a-In–Ga–Zn–O with cation ratio In:Ga:Zn = 2:3:1, In atom (neighbours O at 2.03, 2.07, 2.07 and 2.13 Å; nearest metal Zn at 3.28 Å; 2.29 Å from the defect) at an O vacancy (charge +1; the missing O was bonded to 3 In; nearest metals In at 1.7 Å, In at 2.2 Å, In at 2.3 Å, Ga at 3.1 Å and Zn at 3.4 Å) / r²SCAN (remark: not checked against measurements; a learned potential made the glass; this method's Ga and In couplings were 30 to 70% too small in two measured radicals; the isotropic part lacks core polarization; this form is never the stable one in HSE06) / ¹¹⁵In Fermi contact hyperfine coupling: 349 MHz / principal value of A(¹¹⁵In) with the smallest magnitude: 336 MHz / second-strongest principal hyperfine coupling to the indium-115 nucleus: 338 MHz / ¹¹⁵In A-tensor principal value (largest by absolute value): 373 MHz
cadmium–tin neutral-atom pair in isolation, lowest electronic state found, relative to the separate atoms / scalar-relativistic LDA (remark: not checked against measurements) / interatomic potential at 1.4 Å: 47.03 eV / interatomic potential at 1.5 Å: 30.23 eV / interatomic potential at 1.6 Å: 19.35 eV / interatomic potential at 1.8 Å: 7.561 eV / interatomic potential at 2 Å: 2.396 eV / interatomic potential at 2.2 Å: 0.145 eV
a-SiO2 (4.1 OH/nm²), reaction O-H* + MoCl5 → O-MoCl4* + HCl at a full inhibitor layer of butylphosphonic acid (bound by BuPO3H2 + OH* → PC4H10O3* + H2O; 3.4 per nm²), less one molecule per cell,, 1.45 nm² cell / r2SCAN+rVV10 (remark: not checked against measurements; from a constrained structure, not a true saddle; one patch of a glass that a learned potential made; the slab has a lower form) / transition-state energy referenced to the reactants at infinite separation: 0.30 eV / reaction barrier from the adsorbed state: 1.95 eV / transition-state destabilization by the inhibitor (positive if raised), inhibited minus uninhibited surface at their respective best sites: 0.71 eV
GaAs (gallium arsenide), cadmium atom occupying a gallium lattice site, charge -1, no free-carrier scattering, 1e20 defects/cm³ / HSE06 (partly with r2SCAN force constants) + T-matrix and Boltzmann transport (remark: the same calculation in r2SCAN missed its lab check on dopants that give free carriers; the defect's scattering is probably a little low) / average phonon-defect scattering rate at 0.5 THz: 0.017 ns⁻¹ / average phonon-defect scattering rate at 1 THz: 0.49 ns⁻¹ / average phonon-defect scattering rate at 1.5 THz: 21 ns⁻¹ / average phonon-defect scattering rate at 2 THz: 66 ns⁻¹ / average phonon-defect scattering rate at 3 THz: 40 ns⁻¹ / average phonon-defect scattering rate at 4 THz: 2.2 ns⁻¹